First-principles data

Calculations on Y2SH4 (No. 166) with DFT-LDA yield an atomic volume of 11 Å³ per atom.